DFT results

orthorhombic K5O2I (Cmcm) by r2SCAN+rVV10 -> mean atomic volume 29.7 Å3/atom
rhombohedral BaRh(BO3)2 (R-3) by r2SCAN shifted to the HSE06 gap -> n∞ 2.15, optical dielectric constant 4.62, real part of the complex refractive index at 589 nm 2.21, long-wavelength refractive-index anisotropy 0.458, birefringence value (Δn) at λ = 589 nm 0.866, direct absorption onset at α = 1 μm⁻¹ 1.74 eV
tetragonal Y5IrSe4 (I4/mmm) by r2SCAN -> mean atomic volume 24.1 Å3/atom
Cs3Ca2NpSe6 (C2/m) by HSE06 -> calculated energy gap 1.49 eV
tetragonal WNi14Zn (P4/mmm) by r2SCAN -> total magnetic moment per atom 0.41 μB/atom
monoclinic YRuGe2 (P2_1/m) by r2SCAN -> volume-normalised absorption cross-section of a small spherical particle in water over 400–700 nm 15 μm²/μm³, volume-normalised absorption cross-section of a small spherical particle in water over 700–1350 nm 5.8 μm²/μm³
orthorhombic ScCrTe4 (Imma) by r2SCAN+rVV10 -> magnitude of the Cr quadrupole coupling constant 4.64 MHz, highest zero-field quadrupole resonance frequency of the Cr nuclei 2.44 MHz
orthorhombic Np(PO4)F2 (Pmmn) by r2SCAN+rVV10 -> E_above_hull 78 meV/atom, E_coh 5.65 eV atom⁻¹, ρ 4.57 g/cm^3, ΔEf with SOC -2.967 eV atom⁻¹